Calculated properties

* cesium gallium oxide CsGaO2 (space group Fd-3m, cubic): GLLB-SC calculated E_g (direct) 5.929 eV
* intermetallic CeCu3GaAl (space group P2/m, monoclinic), under biaxial strain of -1.2% in the (010) plane: LDA (remark: doubtful) N(E) within ~0.2 eV of E_F 0.947 states/eV per atom
* Ir2Pt2GeSi3 (space group Pm, monoclinic): GGA-PBEsol average volume per atom 14.8 A^3/atom
* mercury iodide HgI2, nanosheet: GGA-PBE E_vac − E_CBM 4.37 eV